Simulation summary

Within r²SCAN+U, PtNiTeO6 (P42nm, #102) is found to have a shortest Te–O bond length of 1.94 Å, a shortest Pt–O bond length of 2.00 Å and a shortest Ni–O bond length of 2.01 Å.

Within r²SCAN+rVV10, ordered LiSr0.5Ca0.5Bi (P-3m1, #164) is found to have a shortest Li–Bi bond length of 2.81 Å, a shortest Li–Ca bond length of 3.19 Å and a shortest Sr–Bi bond length of 3.52 Å.

Co15Cr2Sc2 (R-3m, #166) was studied in r²SCAN, where its minimum Cr–Cr interatomic distance equals 2.20 Å, its minimum Co–Co interatomic distance equals 2.36 Å and its shortest Sc–Co bond length equals 2.86 Å.

Within r²SCAN, Sn3InNb10Ta2 (Pmmm, #47) is found to have a minimum Nb–Nb interatomic distance of 2.55 Å, a minimum Ta–Ta interatomic distance of 2.68 Å, a shortest Nb–Sn bond length of 2.95 Å, a shortest Ta–Sn bond length of 2.95 Å and a shortest Nb–In bond length of 2.96 Å.

Sn2Sr8Si (C2/m, #12) was studied in r²SCAN, where its shortest Sr–Si bond length equals 3.27 Å and its shortest Sr–Sn bond length equals 3.43 Å.

Within r²SCAN+rVV10, Cd6Ba11Sb12 (C2/m, #12) is found to have a shortest Cd–Sb bond length of 2.82 Å, a minimum Sb–Sb interatomic distance of 2.82 Å and a shortest Ba–Sb bond length of 3.40 Å.

Within r²SCAN+rVV10, ZnK3CsSb2 (P63/mmc, #194) is found to have a shortest Zn–Sb bond length of 2.48 Å, a shortest K–Sb bond length of 3.52 Å, a shortest Cs–Zn bond length of 3.54 Å and a minimum K–K interatomic distance of 3.90 Å.

Within r²SCAN, Cu2Pd13 (P-1, #2) is found to have a shortest Pd–Cu bond length of 2.68 Å and a minimum Pd–Pd interatomic distance of 2.69 Å.

InY2As (Cmcm, #63) was studied in r²SCAN+rVV10, where its shortest Y–As bond length equals 2.78 Å and its minimum In–In interatomic distance equals 2.89 Å.

Within r²SCAN, Au2Sr4O (I4/mmm, #139) is found to have a shortest Sr–O bond length of 2.47 Å and a shortest Sr–Au bond length of 3.15 Å.

Co3NbB2 (P6/mmm, #191) was studied in r²SCAN, where its shortest Co–B bond length equals 2.01 Å and its shortest Nb–B bond length equals 2.77 Å.

Within r²SCAN+U, gadolinium nickelate (GdNiO3) (R-3c, #167) is found to have a shortest Ni–O bond length of 1.94 Å and a shortest Gd–O bond length of 2.27 Å.

Cu3Mo2O10H2 (P-1, #2) was studied in r²SCAN, where its shortest O–H bond length equals 0.97 Å, its shortest Mo–O bond length equals 1.75 Å and its shortest Cu–O bond length equals 1.92 Å.

Within r²SCAN, AlCr2Ti2C3 (P63/mmc, #194) is found to have a shortest Cr–C bond length of 1.99 Å, a shortest Ti–C bond length of 2.12 Å and a shortest Cr–Al bond length of 2.74 Å.

Within r²SCAN, Rh5Al2Si (Pbam) is found to have a shortest Rh–Si bond length of 2.36 Å and a shortest Rh–Al bond length of 2.50 Å.

Within r²SCAN, Ca3La2Pt2 (C2/m) is found to have a shortest La–Pt bond length of 2.83 Å and a shortest Ca–Pt bond length of 3.10 Å.

Within r²SCAN, Pt2Mg2Y (I4/mmm, #139) is found to have a shortest Mg–Pt bond length of 2.67 Å, a minimum Pt–Pt interatomic distance of 2.67 Å and a shortest Y–Pt bond length of 3.12 Å.

CaY2O2 (I4/mmm) was studied in r²SCAN+rVV10, where its shortest Y–O bond length equals 2.22 Å and its minimum Ca–Ca interatomic distance equals 3.90 Å.

Within r²SCAN+rVV10, Cs2AgGdBr6 (Fm-3m) is found to have a shortest Gd–Br bond length of 2.80 Å, a shortest Ag–Br bond length of 2.81 Å and a shortest Cs–Br bond length of 3.96 Å.

Within r²SCAN+rVV10, Eu2AsBr (R-3m) is found to have a shortest Eu–As bond length of 2.98 Å and a shortest Eu–Br bond length of 3.21 Å.

Within r²SCAN+rVV10, Na2TlScI6 (R3) is found to have a shortest Sc–I bond length of 2.89 Å, a shortest Na–I bond length of 3.12 Å and a shortest Tl–I bond length of 3.35 Å.

Zr2AmLaO7 (Imma, #74) was studied in r²SCAN, where its shortest Zr–O bond length equals 2.10 Å, its shortest Am–O bond length equals 2.29 Å and its shortest La–O bond length equals 2.36 Å.

Within r²SCAN, ZnAu4Mg2La (R-3m, #166) is found to have a shortest Au–Zn bond length of 2.71 Å, a shortest Mg–Au bond length of 2.75 Å and a shortest La–Au bond length of 3.19 Å.

Within r²SCAN+rVV10, C12H11N2O8V (P21/m, #11) is found to have a shortest H–O bond length of 0.98 Å, a shortest N–H bond length of 1.06 Å, a shortest H–C bond length of 1.08 Å, a shortest C–O bond length of 1.22 Å, a shortest N–C bond length of 1.32 Å and a shortest V–O bond length of 1.62 Å.